Simulation summary

Task: estimate the DFT-HSE06 result for the (11-20) surface plane of MoAs (space group P-6m2) (film 5.0 angstroms in thickness).
Answer: work function 4.7 eV

Task: estimate the DFT-PBEsol result for substitutional Ag on the Pd site (AgPd) (12-fold site) in Pd5Al2 (space group C2/c) (on 1 of 20 sublattice sites).
Answer: lattice constant a 8.283 Å, lattice constant b 12.03 Å, lattice constant c 5.443 Å, mean distance from the doped site to its 12 nearest neighbours 2.714 Å and change in volume per atom 0.539 %

Q: What does DFT-HSE06 give for substitutional Pb on the Pd site (PbPd) in PdAl2 (space group Fm-3m) (on 1 of 16 sublattice sites)?
A: The substitution energy is 2.8 eV.

Q: What does DFT-r2SCAN give for the (11-20) surface plane of GaAl2N2P (space group P3m1) (film 6.7 angstroms in thickness)?
A: The mean distance to the nearest neighbour is 1.925 Å, the distance between the film's outermost nuclei is 6.316 Å and the shortest distance between two atoms is 1.812 Å.

Q: What does HISS give for the (110) surface plane of V3W5 (space group P4/mmm) (film 4.4 angstroms in thickness) (remark: doubtful: it includes the strain energy of another functional's geometry)?
A: The surface energy is 3.7 J/m2.

Task: estimate the DFT (LDA) result for the (11-20) surface plane of Mn2SnF6 (space group P-31m) (film 11.1 angstroms in thickness).
Answer: electron affinity 3.0 eV

Q: What does DFT-r2SCAN give for N substituting for O (site 2 of 5) in SiO2 (space group Cmc21) (1 in 16)?
A: The substitution energy is 5.2 eV.

Task: estimate the DFT-r2SCAN result for N substituting for O in Ba2PtInO6 (space group Fm-3m) (1 in 24).
Answer: density of states within about 0.4 eV of the Fermi level 0.546 states/eV per atom

Task: estimate the r2SCAN+SOC result for the (11-20) surface plane of Pd3AuSn6 (space group R-3m) (film 4.4 angstroms in thickness) (remark: doubtful: it includes the strain energy of another functional's geometry).
Answer: surface energy 0.7 J/m2

Q: What does v2-sregTM give for the (100) surface plane of Pd2AuIn2 (space group P4/mbm) (film 3.7 angstroms in thickness)?
A: The density of states within about 0.2 eV of the Fermi level is 0.693 states/eV per atom.

Q: What does r2SCAN+SOC give for Zn substituting for Au in LaYAuSi3 (space group Fmmm) (1 in 4) (remark: doubtful: it includes the strain energy of another functional's geometry)?
A: The substitution energy is 1.1 eV.

Q: What does HSEsol give for InGa5Al2As8 (space group R3m)?
A: The theoretical widest gap near the Fermi level is 0.917 eV and the theoretical gap between filled and empty levels is 0.917 eV.

Q: What does PET-MAD-S 1.6 (machine-learned potential) give for the (010) surface of Sr2Pt2InSn3 (space group Cm) (4.4 Å film)?
A: The surface energy is 0.9 J/m2.

Task: estimate the MACE-MPA-0 (machine-learned potential) result for Ga6As5Sb (space group Cm).
Answer: shear modulus (Hill average) 22.46 GPa, Young's modulus (Hill average) 58.19 GPa, highest zone-centre vibration of the computed cell 215.0 cm⁻¹, Poisson's ratio (Hill average) 0.295, Vickers hardness (empirical estimate) 3.392 GPa and longitudinal speed of sound in a polycrystal 3.885 km/s

Q: What does DFT-PBEsol give for the (100) surface plane of Pt7Sn3 (space group C2/m) (film 22.8 angstroms in thickness)?
A: The surface energy is 1.1 J/m2.

Q: What does WC give for Mg6In8Ga (space group R-3)?
A: The density of states within about 0.4 eV of the Fermi level is 0.416 states/eV per atom.